tetragonal KNa2BP2 [I4/mmm] | DFT-PBEsol (remark: doubtful: the cell is unstable against strain in DFT) | stiffness matrix element C11 40.02 GPa | stiffness matrix element C12 7.91 GPa | stiffness matrix element C13 20.83 GPa | stiffness matrix element C33 57.44 GPa | stiffness matrix element C44 -8.94 GPa
rhombohedral ordered Mg0.5Hg0.5S [R-3m] | PET-OMat-S+D3(BJ) (machine-learned potential) | stiffness matrix element C11 55.26 GPa | stiffness matrix element C12 28.84 GPa | stiffness matrix element C13 31.72 GPa | stiffness matrix element C33 205.2 GPa | stiffness matrix element C44 -3.95 GPa
tetragonal SbAlO2S [P4mm] | BLYP (remark: doubtful: the cell is unstable against strain in DFT) | stiffness matrix element C11 186.3 GPa | stiffness matrix element C12 111.2 GPa | stiffness matrix element C13 50.95 GPa | stiffness matrix element C33 139.8 GPa | stiffness matrix element C44 -580.6 GPa
tetragonal LaLi4Ag2 [I4/mmm] | PET-OMAD-S (machine-learned potential) | stiffness matrix element C11 31.77 GPa | stiffness matrix element C12 36.29 GPa | stiffness matrix element C13 18.96 GPa | stiffness matrix element C33 73.25 GPa | stiffness matrix element C44 5.80 GPa
PbBi2SnO6 [R3] | MACE-MPA-0+D3(BJ) (machine-learned potential) (remark: doubtful: the cell is unstable against strain in DFT) | stiffness matrix element C11 136.0 GPa | stiffness matrix element C12 127.3 GPa | stiffness matrix element C13 59.64 GPa | stiffness matrix element C33 69.65 GPa | stiffness matrix element C44 26.42 GPa
tetragonal B4NPAs2 [P-4m2] | DFT-PBEsol (remark: doubtful: the cell is unstable against strain in DFT) | stiffness matrix element C11 389.0 GPa | stiffness matrix element C12 37.12 GPa | stiffness matrix element C13 91.77 GPa | stiffness matrix element C33 353.3 GPa | stiffness matrix element C44 -401.0 GPa
tetragonal RuIrGeSi [P4mm] | PET-OMat-S (machine-learned potential) | stiffness matrix element C11 385.1 GPa | stiffness matrix element C12 103.5 GPa | stiffness matrix element C13 135.2 GPa | stiffness matrix element C33 341.1 GPa | stiffness matrix element C44 -18.91 GPa
hexagonal CdAgBi [P63mc] | SevenNet-0 (machine-learned potential) | stiffness matrix element C11 56.64 GPa | stiffness matrix element C12 60.12 GPa | stiffness matrix element C13 45.88 GPa | stiffness matrix element C33 59.11 GPa | stiffness matrix element C44 8.63 GPa